DFT results

Formula & Functional & Result \\
\hline
film of XeF$_2$(101) on BaSnO$_3$(100) & r2SCAN+rVV10 & work of interfacial separation 0.624 J/m2; minimum distance across the interface d$_{min}$ 2.23 Å; interface dipole -0.608 eV \\
film of Pt(100) on ScS(100) & r2SCAN+rVV10 & work of interfacial separation 3.32 J/m2; minimum distance across the interface d$_{min}$ 2.49 Å; junction contact potential 3.14 eV \\